Crystal, Symmetry, Case, Functional, Remark, Result
Nb3WMo2, "Cm, no. 8", "(010) surface plane, slab thickness = 8.0 Å", BEEF-vdW, doubtful: it includes the strain energy of another functional's geometry, surface energy per unit area 3.2 J m-2
Mn5Si3-type Zr5Si3, "P63/mcm, no. 193", "Si-site Sn (SnSi), 1 in every 12 substituted", DFT (r2SCAN), -, "near-Fermi-level density of states (DOS, window half-width ≈ 0.4 eV) 0.494 states/eV per atom"
H2FePO5, "C2/c, no. 15", "O-site N (NO) (next to 2 H), doped with 10% nitrogen", GW (G₀W₀@r2SCAN), not the ground state, computed widest gap in the density of states around E_F 1.225 eV; computed E_LUMO − E_HOMO 1.225 eV
ordered In0.5Al0.5Cl3, -, "Cl-site Se (SeCl) in a sheet, 1 in every 24 substituted", BLYP, -, computed E_LUMO − E_HOMO 0.739 eV